Calculated properties

- gaseous InH3(OMe2), name: (dimethyl ether)trihydridoindium: binary-encounter-Bethe (BEB) theory on Hartree-Fock orbitals with an ωB97M-V threshold (remark: not checked against measurements) total electron-impact ionization cross section at 70 eV 12.3 Å², total electron-impact ionization cross section at 100 eV 12.1 Å², total electron-impact ionization cross section at 200 eV 9.86 Å², total electron-impact ionization cross section at 500 eV 5.98 Å², total electron-impact ionization cross section at 1000 eV 3.69 Å²
- Si-rich a-SiN:H with 13 at.% H (Si52N56H16 model), reaction Si-N + HF → Si-F + H-N of one molecule with one Si-N bond, at one 1.78 Å bond picked for a low transition state, with the attacked Si bonded to 3 N and 1 Si, and the leaving N to 3 Si at angles of 103° and 113° to the bond, at the transition state: r2SCAN+rVV10 (remark: the glass is a bond-switching model; the attacked bond doesn't fully break) net atomic charge on the attacked Si (Bader) 2.68 e, atoms-in-molecules (AIM) net charge of the leaving nitrogen -2.22 e, partial charge (Bader) on the molecule's F -0.79 e, Bader charge q(H) of the transferred atom 0.65 e
- oxygen vacancy in amorphous In–Ga–Zn–O (In:Ga:Zn = 1:3:2), 168-atom supercell, sample 7: HSE06 (relaxed in HSE06) + transition-state theory with r2SCAN prefactors (remark: a learned potential made the glass; not checked against measurements; the highest saddle's energy is only estimated) log10 defect diffusivity (cm²/s), 100 °C, EF at conduction band minimum, trapping at q = 0 -32.9, log10 defect diffusivity (cm²/s), 200 °C, EF at conduction band minimum, trapping at q = 0 -26.0, log10 defect diffusivity (cm²/s), 300 °C, EF at conduction band minimum, trapping at q = 0 -21.5, log10 defect diffusivity (cm²/s), 400 °C, EF at conduction band minimum, trapping at q = 0 -18.4
- heavily phosphorus-doped 4H-SiC (P6_3mc) with 1.56% carbon-site substitution (7.6×10²⁰ cm⁻³), ordered array of neutral impurities on hexagonal (h) sites, 4 nearest-neighbor Si, pure host's r2SCAN lattice, local symmetry 3m, spin-orbit coupling neglected: r2SCAN meta-GGA (remark: not checked against measurements; another form is close in energy, and other methods may prefer it) EF − E_CBM of the pure host at equal electron concentration with a homogeneous compensating background charge 0.290 eV
- the gas-phase dissociation nOctSH⁺ → CH3CH2CH2CH2CH2CH2CH2⁺ (rearranged) + CH2SH, parent molecule: 1-octanethiol: ωB97M-V//ωB97X-D3(BJ) (remark: not checked against measurements) dissociation energy (T = 0 K) 1.58 eV
- Ga-atom interstitial in amorphous SiCN:H film material with hydrogen concentration of 39 at.%, total charge +3, EF halfway between the band edges, sample mean over cells with the metal at each cell's lowest-energy site: HSE06 on r2SCAN geometries (remark: not checked against measurements; the glass is a bond-switching model; the glass settled further in some cells) insertion energy relative to an isolated Ga atom 3.24 eV
- aqueous conversion of [Fe(C4H3O6)(H2O)3] (octahedral, sextet, ligand bound by 1 alcohol O and 2 carboxyl O, protonated at alcohol O) to [Fe(C4H4O6)(OH)(H2O)2] (octahedral, sextet, ligand bound by 1 alcohol OH and 2 carboxyl O, protonated at alcohol O and coordinated alcohol O), balanced by liquid water; ligand, in any protonation state: L-tartrate: ωB97M-V/SMD//B3LYP-D4 with no outer waters (remark: not checked against measurements) standard Gibbs energy difference (products − reactants) at 25 °C 8.9 kJ/mol
- Ge(001)-2x1:H, reaction H* + H* → H2(g) (recombinative desorption; both atoms leave one Ge atom) with both atoms from the first of two neighbouring top atoms that aren't dimerised (GeH-H and SnH-H), surface supercell of 2.56 nm²: rev-vdW-DF2//r2SCAN+rVV10 (remark: r2SCAN+rVV10 missed its lab check on barriers) activation barrier 1.49 eV, reverse activation energy from the adsorbed products 0.87 eV